First-principles data

According to DFT (PBE), Cs2F12Fe3Zr (No. 166) (remark: doubtful) has a magnetic moment of 0.67 μ_B/atom. At the LDA (VWN) level, CrSnTe3 (No. 148) shows a magnetic moment of 0.60 μ_B/atom. At the revPBE level, NbO9Ru2Sr3 (No. 65) (+2% biaxial strain in the (001) plane, other dimensions held) shows a magnetic moment of 0.19 μ_B/atom. At the DFT (r2SCAN) level, Fe2Mn2O9Sc2 (No. 14) shows a magnetic moment of 0.00 μ_B/atom. At the hybrid DFT (HSE06) level, CrN2Ta (No. 166) shows a magnetic moment of 0.50 μ_B/atom. At the DFT (PBEsol) level, Au2BaMn (No. 123) (+0.5% biaxial strain in the (110) plane) shows a magnetic moment of 1.05 μ_B/atom. At the DFT (PBEsol) level, CaCu3O12Sn4 (No. 204) shows a magnetic moment of 0.15 μ_B/atom. According to DFT (PBE), NiSnV2O8 (C2/m) has a magnetic moment of 0.17 μ_B/atom.